First-principles data

LAK with a full core hole on r2SCAN geometries gives an O atom (neighbours Ga at 1.83 Å (which has 4 O), Ga at 1.83 Å (4 O), Zn at 2.03 Å (4 O)) in amorphous InGaZnO4 of low density (5.24 g/cm³) (defect-free, quenched sample 4, 1 eV broadening, energy scale calibrated to ZnO's measured peak) (remark: such values missed their lab check; a learned potential made the glass) an onset energy of the oxygen K-edge NEXAFS spectrum at the 0.25 Mb level of 532.13 eV, a center of gravity of the O K-edge absorption from 528 to 548 eV of 538.71 eV and an O K-edge absorption peak energy (single peak) of 535.5 eV.